| formula | symmetry | functional | total magnetic moment per atom [μB per atom] |
|---|---|---|---|
| tetragonal Na2RaSrAs2 | P4/nmm, tetragonal | r²SCAN+rVV10 | 0.0 |
| tetragonal LaPd2Si2 | I4/mmm, tetragonal | r2SCAN | 0.0 |
| AlAsO4 | Cmcm | r2SCAN | 0.0 |
| rhombohedral Cs2ZrB6O12 | R-3, rhombohedral | r²SCAN+rVV10 | 0.0 |
| InGaTe5 | I-4 | r²SCAN+rVV10 | 0.0 |
| rhombohedral Mg2Zr5C3N3 | R3m, rhombohedral | r2SCAN | 0.0 |
| cubic BaPaOs2 | Fm-3m, cubic | r2SCAN | 0.0 |
| Be4TeSe3 | P3m1 | vdW-DF-cx | 0.0 |
| rhombohedral RbKAl2Ge2 | R3m, rhombohedral | r2SCAN | 0.0 |
| monoclinic Cu2ZrS3 | C2/c, monoclinic | r2SCAN | 0.0 |
| rhombohedral La2ScNi2 | R-3, rhombohedral | r2SCAN | 0.0 |
| NaLiAl2O4 | R-3m | r2SCAN | 0.0 |